Within TASK, HfO2/GaAs(110) interface with a nearby oxygen vacancy (0.8 Å into the amorphous HfO2 from interface 1, the upper (110) face of GaAs against HfO2, at a site bonded to 1 Ga + 2 Hf) (remark: one site in one model; shallow levels aren't counted) is found to have a most stable defect charge state with the Fermi energy at the valence-band maximum of GaAs of 0.00 e and a thermodynamically stable charge state at E_F = E_CBM in GaAs of -2 e.